When a (001)-oriented film of Co$_{3}$Ru$_{2}$ (slab thickness ca. 13 Å, Miller indices {110} referred to the underlying cubic lattice) is calculated with hybrid DFT (HSE06), the net spin moment is 1.71 μB/atom.
We ran DFT (r2SCAN) on Pd$_{2}$AsTe(010) (space group #14) (film 12.9 angstroms in thickness) and found that its work function Φ is 5.05 eV.
We ran hybrid DFT (HSE06) on a (11$\bar{2}$0)-oriented film of SnIn$_{2}$SrO$_{6}$ (slab thickness of about 11 Å, indexed in the ordered cell, O atoms nearest the surface replaced with S) and found that its E$_{vac}$ − E$_{VBM}$ is 7.17 eV.
We ran DFT (r2SCAN) on CrSrF$_{6}$(11$\bar{2}$0) (space group #166) (film 3.6 angstroms in thickness) and found that its average nearest-neighbor distance is 1.914 angstrom, its separation of the film's two opposite outermost atomic planes is 2.500 angstrom and its shortest interatomic distance is 1.817 angstrom.
When Al$_{7}$In$_{4}$GeP$_{12}$ (space group #1) (pair arrangement: intermediate) is calculated with SOGGA (remark: doubtful: it includes the strain energy of another functional's geometry), the E(pair) − E(isolated defects) is -0.202 eV.
We ran DFT (r2SCAN) on PtNiLa$_{2}$O$_{6}$ (space group #14) and found that its formation energy is -2.38 eV/atom.
We ran DFT (LDA) on the point defect $\mathrm{Vac_{Ge}}^{×}$ (site 4 of 7) in SnSi$_{6}$Ge$_{7}$ (space group #8) (42 atoms per supercell, pure elements as reference) (remark: doubtful: it includes the strain energy of another functional's geometry) and found that its formation energy is 2.12 eV.
We ran DFT (PBEsol) on a neutral Se-on-Ag antisite in Ag2SbTe2Se (space group Cm) (36-atom cell) (remark: doubtful: the average over energy may be far from the value at the Fermi level itself, and can even change the other way) and found that its near-Fermi-level density of states (DOS, window half-width ≈ 0.4 eV) is 0.528 states/eV per atom.